Simulation summary

## melt-quenched amorphous InGaZnO<sub>4</sub> (quench rate 270 K/ps), O atom (bonded to 1 In, 1 Ga and 1 Zn; 3.18 Å from the defect) at an O vacancy (charge 0; the missing O was bonded to 3 In and 1 Ga; nearest metals In at 1.5 Å, In at 2.1 Å, In at 2.4 Å, Ga at 2.8 Å and In at 3.7 Å)
HSE06 on r2SCAN geometries results
remark: such values missed their lab check; a learned potential made the glass
¹⁷O NMR quadrupolar coupling parameter C_Q: 4.46 MHz

## α-quartz SiO2 (P3221), B on Si's site next to interstitial F, charge -1, spin 1/2, about C1 symmetry, nucleus: F with 1 Si at 1.64 Å, part of the defect, 2.36 Å from the atom with the most spin
r2SCAN on HSE06 geometries results
Voronoi atomic spin population ρ: 0.004 electrons